First-principles data

gaseous Al(hfac)I2, 10 Pa in 100 Pa of N2, hfac: hexafluoroacetylacetonate / unimolecular rate theory on CCSD(T)//PBE0-D3(BJ) (remark: the same calculation in ωB97M-V missed its lab check on main-group rates) / log10(k_max / s⁻¹) for total one-step unimolecular decomposition at 100 °C, with k_max an upper bound -21.7 / log10(k_max / s⁻¹) for total one-step unimolecular decomposition at 200 °C, with k_max an upper bound -13.6 / log10(k_max / s⁻¹) for total one-step unimolecular decomposition at 300 °C, with k_max an upper bound -8.3 / log10(k_max / s⁻¹) for total one-step unimolecular decomposition at 400 °C, with k_max an upper bound -4.5 / lower-limit temperature for total one-step unimolecular decomposition at 0.01 s⁻¹ 490 °C
gaseous NbBr3, 10 Pa in 100 Pa of N2 / unimolecular rate theory on ωB97M-V//PBE0-D3(BJ) (remark: this method missed its lab check on main-group rates) / log10(k_max / s⁻¹) for total one-step unimolecular decomposition at 100 °C, with k_max an upper bound -33.9 / log10(k_max / s⁻¹) for total one-step unimolecular decomposition at 200 °C, with k_max an upper bound -24.1 / log10(k_max / s⁻¹) for total one-step unimolecular decomposition at 300 °C, with k_max an upper bound -17.8 / log10(k_max / s⁻¹) for total one-step unimolecular decomposition at 400 °C, with k_max an upper bound -13.5
gaseous C2H6, 10 Pa in a N2 background of 100 Pa / unimolecular rate theory on ωB97M-V//PBE0-D3(BJ) (remark: this method missed its lab check on main-group rates; faster routes may be missing) / log10(k_max / s⁻¹) for total one-step unimolecular decomposition at 100 °C, with k_max an upper bound -35.4 / log10(k_max / s⁻¹) for total one-step unimolecular decomposition at 200 °C, with k_max an upper bound -24.4 / log10(k_max / s⁻¹) for total one-step unimolecular decomposition at 300 °C, with k_max an upper bound -17.4 / log10(k_max / s⁻¹) for total one-step unimolecular decomposition at 400 °C, with k_max an upper bound -12.5
gaseous Ru(CH3)Cp(CO)2, 10 Pa in a N2 background of 100 Pa / unimolecular rate theory on ωB97M(2)//PBE0-D3(BJ) (remark: the same calculation in ωB97M-V missed its lab check on main-group rates) / log10(k_max / s⁻¹) for total one-step unimolecular decomposition at 100 °C, with k_max an upper bound -11.0 / log10(k_max / s⁻¹) for total one-step unimolecular decomposition at 200 °C, with k_max an upper bound -4.8 / log10(k_max / s⁻¹) for total one-step unimolecular decomposition at 300 °C, with k_max an upper bound -0.7 / log10(k_max / s⁻¹) for total one-step unimolecular decomposition at 400 °C, with k_max an upper bound 2.2 / lower-limit temperature for total one-step unimolecular decomposition at 0.01 s⁻¹ 265 °C
gaseous NbF5, 10 Pa in a N2 background of 100 Pa / unimolecular rate theory on ωB97M(2)//PBE0-D3(BJ) (remark: the same calculation in ωB97M-V missed its lab check on main-group rates; faster routes may be missing) / log10(k_max / s⁻¹) for total one-step unimolecular decomposition at 100 °C, with k_max an upper bound -55.1 / log10(k_max / s⁻¹) for total one-step unimolecular decomposition at 200 °C, with k_max an upper bound -39.0 / log10(k_max / s⁻¹) for total one-step unimolecular decomposition at 300 °C, with k_max an upper bound -29.1 / log10(k_max / s⁻¹) for total one-step unimolecular decomposition at 400 °C, with k_max an upper bound -22.1
gaseous MoO2F, 10 Pa in a N2 background of 100 Pa / unimolecular rate theory on CCSD(T)//PBE0-D3(BJ) (remark: the same calculation in ωB97M-V missed its lab check on main-group rates; a large T1 diagnostic) / log10(k_max / s⁻¹) for total one-step unimolecular decomposition at 100 °C, with k_max an upper bound -64.8 / log10(k_max / s⁻¹) for total one-step unimolecular decomposition at 200 °C, with k_max an upper bound -48.4 / log10(k_max / s⁻¹) for total one-step unimolecular decomposition at 300 °C, with k_max an upper bound -37.7 / log10(k_max / s⁻¹) for total one-step unimolecular decomposition at 400 °C, with k_max an upper bound -30.2
gaseous CH3CH(CH3)NCCHNC(CH3)CH3, 10 Pa in a N2 background of 100 Pa / unimolecular rate theory on r2SCAN-D4//PBE0-D3(BJ) (remark: the same calculation in ωB97M-V missed its lab check on main-group rates; faster routes may be missing) / log10(k_max / s⁻¹) for total one-step unimolecular decomposition at 100 °C, with k_max an upper bound -1.9 / log10(k_max / s⁻¹) for total one-step unimolecular decomposition at 200 °C, with k_max an upper bound 2.7 / log10(k_max / s⁻¹) for total one-step unimolecular decomposition at 300 °C, with k_max an upper bound 4.9 / log10(k_max / s⁻¹) for total one-step unimolecular decomposition at 400 °C, with k_max an upper bound 5.9 / lower-limit temperature for total one-step unimolecular decomposition at 0.01 s⁻¹ 100 °C
gaseous RuOF4, 10 Pa in 100 Pa of N2 / unimolecular rate theory on r2SCAN-D4//PBE0-D3(BJ) (remark: the same calculation in ωB97M-V missed its lab check on main-group rates) / log10(k_max / s⁻¹) for total one-step unimolecular decomposition at 100 °C, with k_max an upper bound -27.1 / log10(k_max / s⁻¹) for total one-step unimolecular decomposition at 200 °C, with k_max an upper bound -17.9 / log10(k_max / s⁻¹) for total one-step unimolecular decomposition at 300 °C, with k_max an upper bound -12.1 / log10(k_max / s⁻¹) for total one-step unimolecular decomposition at 400 °C, with k_max an upper bound -8.2 / lower-limit temperature for total one-step unimolecular decomposition at 0.01 s⁻¹ 675 °C
gaseous RuCl4, 10 Pa in 100 Pa of N2 / unimolecular rate theory on PBE0-D3(BJ) (remark: the same calculation in ωB97M-V missed its lab check on main-group rates; the fastest channel needs a change of spin, so may be far slower; a ground state's spin is unsure) / log10(k_max / s⁻¹) for total one-step unimolecular decomposition at 100 °C, with k_max an upper bound -17.8 / log10(k_max / s⁻¹) for total one-step unimolecular decomposition at 200 °C, with k_max an upper bound -10.6 / log10(k_max / s⁻¹) for total one-step unimolecular decomposition at 300 °C, with k_max an upper bound -6.5 / log10(k_max / s⁻¹) for total one-step unimolecular decomposition at 400 °C, with k_max an upper bound -3.8 / lower-limit temperature for total one-step unimolecular decomposition at 0.01 s⁻¹ 490 °C
gaseous ZrI4, 10 Pa in a N2 background of 100 Pa / unimolecular rate theory on CCSD(T)//PBE0-D3(BJ) (remark: the same calculation in ωB97M-V missed its lab check on main-group rates) / log10(k_max / s⁻¹) for total one-step unimolecular decomposition at 100 °C, with k_max an upper bound -28.9 / log10(k_max / s⁻¹) for total one-step unimolecular decomposition at 200 °C, with k_max an upper bound -19.5 / log10(k_max / s⁻¹) for total one-step unimolecular decomposition at 300 °C, with k_max an upper bound -13.6 / log10(k_max / s⁻¹) for total one-step unimolecular decomposition at 400 °C, with k_max an upper bound -9.6 / lower-limit temperature for total one-step unimolecular decomposition at 0.01 s⁻¹ 765 °C
gaseous POF3, 10 Pa in a N2 background of 100 Pa / unimolecular rate theory on PBE0-D3(BJ) (remark: the same calculation in ωB97M-V missed its lab check on main-group rates; the fastest channel needs a change of spin, so may be far slower) / log10(k_max / s⁻¹) for total one-step unimolecular decomposition at 100 °C, with k_max an upper bound -57.7 / log10(k_max / s⁻¹) for total one-step unimolecular decomposition at 200 °C, with k_max an upper bound -42.2 / log10(k_max / s⁻¹) for total one-step unimolecular decomposition at 300 °C, with k_max an upper bound -32.2 / log10(k_max / s⁻¹) for total one-step unimolecular decomposition at 400 °C, with k_max an upper bound -25.3
gaseous AlH2(CH3CH(CH3)O), 10 Pa in a N2 background of 100 Pa / unimolecular rate theory on r2SCAN-D4//PBE0-D3(BJ) (remark: the same calculation in ωB97M-V missed its lab check on main-group rates) / log10(k_max / s⁻¹) for total one-step unimolecular decomposition at 100 °C, with k_max an upper bound -6.4 / log10(k_max / s⁻¹) for total one-step unimolecular decomposition at 200 °C, with k_max an upper bound -2.1 / log10(k_max / s⁻¹) for total one-step unimolecular decomposition at 300 °C, with k_max an upper bound 0.9 / log10(k_max / s⁻¹) for total one-step unimolecular decomposition at 400 °C, with k_max an upper bound 3.0 / lower-limit temperature for total one-step unimolecular decomposition at 0.01 s⁻¹ 205 °C